First-principles data

HSE06+rVV10 on r2SCAN+rVV10 geometries run on single Cu atom on free-standing monolayer 1H-WSe2 with a V_WSe3 vacancy complex (one W and three neighbouring Se, cut from the upper face), adatom arriving from the upper side, at its relaxed position, 77-atom periodic layer finished: highest filled level relative to the vacuum (on the atom's side) = -5.38 eV, lowest empty level relative to the vacuum (on the atom's side) = -4.76 eV
HSE06+rVV10 on r2SCAN+rVV10 geometries run on single V atom on freestanding 1T-ZrS2 monolayer with one S vacancy in the top S layer, adatom arriving from the upper side, at its relaxed position, 47-atom periodic layer (remark: the spin state depends on the k-mesh) finished: highest filled level relative to the vacuum (on the atom's side) = -4.95 eV, lowest empty level relative to the vacuum (on the atom's side) = -4.61 eV
r2SCAN+rVV10 run on one Bi atom on free-standing pristine monolayer 1H-MoS2, where it lands, in a periodic sheet of 81 atoms finished: highest filled level relative to the vacuum (on the atom's side) = -5.30 eV, lowest empty level relative to the vacuum (on the atom's side) = -4.30 eV
r2SCAN+rVV10 run on lone Na atom on unsupported monolayer 1H-MoS2 with one S vacancy on the upper face, under 4% in-plane biaxial tension, adatom arriving from the upper side, at its relaxed position, 80-atom periodic layer finished: highest filled level relative to the vacuum (on the atom's side) = -5.29 eV, lowest empty level relative to the vacuum (on the atom's side) = -4.65 eV
r2SCAN+rVV10 run on one Ni adatom on free-standing monolayer 1H-MoS2 with two S vacancies, one per face at the closest possible separation, under 2% biaxial tensile strain, adsorbed state, 79-atom supercell of the sheet finished: highest filled level relative to the vacuum (on the atom's side) = -5.81 eV, lowest empty level relative to the vacuum (on the atom's side) = -4.83 eV
r2SCAN+rVV10 run on one Cu atom on free-standing monolayer 1H-MoS2 with two S vacancies, one in each face and as close as they can be, where it lands, in a periodic sheet of 79 atoms finished: highest filled level relative to the vacuum (on the atom's side) = -5.15 eV, lowest empty level relative to the vacuum (on the atom's side) = -4.62 eV
HSE06+rVV10 on r2SCAN+rVV10 geometries run on 1T-HfSe2 monolayer, free-standing, with adjacent upper-face and lower-face Se vacancies at minimum separation and one Ir atom, adsorbed state, 46-atom supercell of the sheet (remark: the spin state depends on the k-mesh) finished: highest filled level relative to the vacuum (on the atom's side) = -4.95 eV, lowest empty level relative to the vacuum (on the atom's side) = -4.62 eV
HSE06+rVV10 on r2SCAN+rVV10 geometries run on one Na atom on free-standing monolayer 1H-WS2 with a vacancy of one W and three of its S neighbours (cut from the upper face), where it lands from above, in a periodic sheet of 77 atoms finished: highest filled level relative to the vacuum (on the atom's side) = -5.10 eV, lowest empty level relative to the vacuum (on the atom's side) = -4.36 eV
HSE06+rVV10 on r2SCAN+rVV10 geometries run on 1T-HfS2 monolayer, free-standing, with adjacent upper-face and lower-face S vacancies at minimum separation and one Ga atom, adsorbed state, 46-atom supercell of the sheet (remark: the spin state depends on the k-mesh) finished: highest filled level relative to the vacuum (on the atom's side) = -4.97 eV, lowest empty level relative to the vacuum (on the atom's side) = -4.69 eV
r2SCAN+rVV10 run on Pd adatom on freestanding 1H-MoS2 (monolayer) with one Mo atom substituted by Nb, adsorbed state, 81-atom supercell of the sheet finished: highest filled level relative to the vacuum (on the atom's side) = -5.78 eV, lowest empty level relative to the vacuum (on the atom's side) = -5.51 eV
HSE06+rVV10 on r2SCAN+rVV10 geometries run on Co single atom + V_Se(top) + V_Se(bottom), same column, in free-standing 1H-WSe2 monolayer, adsorbed state, 79-atom supercell of the sheet finished: highest filled level relative to the vacuum (on the atom's side) = -5.15 eV, lowest empty level relative to the vacuum (on the atom's side) = -3.84 eV
HSE06+rVV10 on r2SCAN+rVV10 geometries run on one K atom on substrate-free monolayer 1H-WSe2 with a W-centred vacancy complex that includes all six Se neighbours, three from each face, adsorbed state, 74-atom supercell of the sheet finished: highest filled level relative to the vacuum (on the atom's side) = -5.18 eV, lowest empty level relative to the vacuum (on the atom's side) = -4.54 eV
r2SCAN+rVV10 run on one Ta atom on a perfect, vacancy-free 1T-ZrS2 ML sheet (freestanding), adsorbed state, 48-atom supercell of the sheet finished: highest filled level relative to the vacuum (on the atom's side) = -5.39 eV, lowest empty level relative to the vacuum (on the atom's side) = -5.06 eV
r2SCAN+rVV10 run on one Cu atom on substrate-free monolayer 1H-WS2 with a W-centred vacancy complex that includes all six S neighbours, three from each face, adsorbed state, 74-atom supercell of the sheet finished: highest filled level relative to the vacuum (on the atom's side) = -5.68 eV, lowest empty level relative to the vacuum (on the atom's side) = -5.49 eV
HSE06+rVV10 on r2SCAN+rVV10 geometries run on individual Hf atom on a free-standing 1H-MoS2 monolayer in which O occupies one S site of the upper S plane, adatom arriving from the upper side, at its relaxed position, 81-atom periodic layer finished: highest filled level relative to the vacuum (on the atom's side) = -4.68 eV, lowest empty level relative to the vacuum (on the atom's side) = -3.92 eV
r2SCAN+rVV10 run on single Au atom on free-standing monolayer 1H-WS2 with a single W vacancy, adsorbed state, 80-atom supercell of the sheet finished: highest filled level relative to the vacuum (on the atom's side) = -5.33 eV, lowest empty level relative to the vacuum (on the atom's side) = -4.85 eV
HSE06+rVV10 on r2SCAN+rVV10 geometries run on single Na atom on freestanding 1H-WSe2 monolayer with one Se vacancy in the top Se layer, adatom arriving from the upper side, at its relaxed position, 80-atom periodic layer finished: highest filled level relative to the vacuum (on the atom's side) = -4.53 eV, lowest empty level relative to the vacuum (on the atom's side) = -3.45 eV
HSE06+rVV10 on r2SCAN+rVV10 geometries run on single Li atom on freestanding 1T-PtSe2 monolayer with one Se vacancy in the top Se layer, adatom arriving from the upper side, at its relaxed position, 47-atom periodic layer finished: highest filled level relative to the vacuum (on the atom's side) = -5.26 eV, lowest empty level relative to the vacuum (on the atom's side) = -4.39 eV
HSE06+rVV10 on r2SCAN+rVV10 geometries run on one Ni atom on free-standing monolayer 1T-PtSe2 with one Se vacancy in the upper face, where it lands from above, in a periodic sheet of 47 atoms finished: highest filled level relative to the vacuum (on the atom's side) = -5.98 eV, lowest empty level relative to the vacuum (on the atom's side) = -4.38 eV
HSE06+rVV10 on r2SCAN+rVV10 geometries run on one Au atom on free-standing monolayer 1H-WSe2 with two Se vacancies, one in each face and as close as they can be, where it lands, in a periodic sheet of 79 atoms finished: highest filled level relative to the vacuum (on the atom's side) = -4.72 eV, lowest empty level relative to the vacuum (on the atom's side) = -3.84 eV
HSE06+rVV10 on r2SCAN+rVV10 geometries run on individual Fe atom on a free-standing 1H-MoSe2 monolayer in which O occupies one Se site of the upper Se plane, adatom arriving from the upper side, at its relaxed position, 81-atom periodic layer finished: highest filled level relative to the vacuum (on the atom's side) = -4.44 eV, lowest empty level relative to the vacuum (on the atom's side) = -3.88 eV
HSE06+rVV10 on r2SCAN+rVV10 geometries run on one W atom on free-standing monolayer h-BN with a single B vacancy, at 4% biaxial tension, where it lands, in a periodic sheet of 71 atoms finished: highest filled level relative to the vacuum (on the atom's side) = -4.57 eV, lowest empty level relative to the vacuum (on the atom's side) = -1.81 eV
r2SCAN+rVV10 run on 1T-PtSe2 monolayer, free-standing, with adjacent upper-face and lower-face Se vacancies at minimum separation and one Fe atom, adsorbed state, 46-atom supercell of the sheet finished: highest filled level relative to the vacuum (on the atom's side) = -5.06 eV, lowest empty level relative to the vacuum (on the atom's side) = -4.55 eV
r2SCAN+rVV10 run on single W atom on free-standing monolayer 1H-MoSe2 with a single Mo vacancy, adsorbed state, 80-atom supercell of the sheet finished: highest filled level relative to the vacuum (on the atom's side) = -5.57 eV, lowest empty level relative to the vacuum (on the atom's side) = -4.01 eV
r2SCAN+rVV10 run on Au on free-standing 1L h-BN with a single-ring hexavacancy, adsorbed state, 66-atom supercell of the sheet finished: highest filled level relative to the vacuum (on the atom's side) = -3.87 eV, lowest empty level relative to the vacuum (on the atom's side) = -3.08 eV
r2SCAN+rVV10 run on free-standing monolayer 1H-WSe2 with one W vacancy, periodic boundary conditions, 80-atom sheet finished: highest filled level relative to the vacuum (upper face) = -5.15 eV, lowest empty level relative to the vacuum (upper face) = -4.73 eV
r2SCAN+rVV10 run on free-standing monolayer 1H-MoS2 with one S vacancy in the upper face, at 4% biaxial tension, periodic boundary conditions, 80-atom sheet finished: highest filled level relative to the vacuum (upper face) = -5.86 eV, lowest empty level relative to the vacuum (upper face) = -5.12 eV
HSE06+rVV10 on r2SCAN+rVV10 geometries run on one Mg atom on substrate-free monolayer 1H-WSe2 with a W-centred vacancy complex that includes all six Se neighbours, three from each face, adsorbed state, 74-atom supercell of the sheet finished: highest filled level relative to the vacuum (on the atom's side) = -5.63 eV, lowest empty level relative to the vacuum (on the atom's side) = -5.11 eV
r2SCAN+rVV10 run on single Ta atom on a pristine 2D InSe sheet, one monolayer thick and freestanding, adsorbed state, 64-atom supercell of the sheet finished: highest filled level relative to the vacuum (on the atom's side) = -5.34 eV, lowest empty level relative to the vacuum (on the atom's side) = -4.63 eV
r2SCAN+rVV10 run on one Na atom on unsupported monolayer h-BN with a hole formed by removing one N and its three neighbours, its 6 rim atoms replaced with O, adsorbed state, 68-atom supercell of the sheet finished: highest filled level relative to the vacuum (on the atom's side) = -1.95 eV, lowest empty level relative to the vacuum (on the atom's side) = -1.54 eV
r2SCAN+rVV10 run on single Sr atom on unsupported monolayer hexagonal BN with a six-atom ring hole passivated by 6 H, one per rim atom, adsorbed state, 72-atom supercell of the sheet finished: highest filled level relative to the vacuum (on the atom's side) = -3.31 eV, lowest empty level relative to the vacuum (on the atom's side) = -1.92 eV
HSE06+rVV10 on r2SCAN+rVV10 geometries run on free-standing monolayer 1H-MoTe2 with two Te vacancies, one in each face and as close as they can be, periodic boundary conditions, 61-atom sheet finished: highest filled level relative to the vacuum = -5.35 eV, lowest empty level relative to the vacuum = -3.89 eV